First-principles data

rev-vdW-DF2 gives the surface step CH2CHO* + O* → CHCHO* + OH* on the (321) face of molybdenum (remark: this method missed its lab check) an E_act vs. separately adsorbed reactants of 1.38 eV.
rev-vdW-DF2 gives the reaction IrCl3* + BH2* → IrCl2* + BH2Cl* on Ir(111) (remark: this method missed its lab check; only an estimate, as no saddle converged; further bonds break past the saddle) an E_act vs. separately adsorbed reactants of 0.50 eV.
optB88-vdW//rev-vdW-DF2 predicts that the surface step Ru(C2H5)* + O* → Ru(C2H4)* + OH* on the (0001) face of ruthenium (remark: the same calculation in rev-vdW-DF2 missed its lab check) has an E_act vs. separately adsorbed reactants of 1.08 eV.
r²SCAN+rVV10//rev-vdW-DF2 gives the MoO2Cl2* + H* -> MoO2Cl* + HCl* step on the Si-terminated tetragonal MoSi2(112) slab (remark: the same calculation in rev-vdW-DF2 missed its lab check; a lower path, on which other bonds change too, may exist; only an estimate, as no saddle converged) an E_act vs. separately adsorbed reactants of 2.17 eV.
rev-vdW-DF2 predicts that the reaction NH3* + Cl* → NH2* + HCl* on Rh(111) precovered with 4.0 Cl per nm² (1.01 nm² cell) (remark: this method missed its lab check on clean surfaces' barriers; only an estimate, as no saddle converged) has an E_act vs. separately adsorbed reactants of 1.67 eV.
rev-vdW-DF2 gives the surface step BH3* + F* → BH2* + HF* on the (110) face of tungsten (remark: this method missed its lab check) an E_act vs. separately adsorbed reactants of 1.68 eV.
optB88-vdW//rev-vdW-DF2 predicts that the reaction ScCp2Cl* + Al* → ScCp2* + AlCl* on Al/Sc-terminated Al3Sc(111) (remark: the same calculation in rev-vdW-DF2 missed its lab check) has an E_act vs. separately adsorbed reactants of 0.47 eV.
r²SCAN+rVV10//rev-vdW-DF2 gives the surface step CH3N(CH3)CH2C(CH2)O* + O* → CH3N(CH3)CHC(CH2)O* + OH* on the (111) face of copper (remark: the same calculation in rev-vdW-DF2 missed its lab check) an E_act vs. separately adsorbed reactants of 0.88 eV.
RPBE//rev-vdW-DF2 gives the reaction Al(CH3)2Cl* + TiBr4* → Al(CH3)2BrCl* + TiBr3* on Al-terminated Al3Ti(110) (remark: an adsorbate has partly split; the program warned about an electronic state; only an estimate, as no saddle converged) an E_act vs. separately adsorbed reactants of 0.47 eV.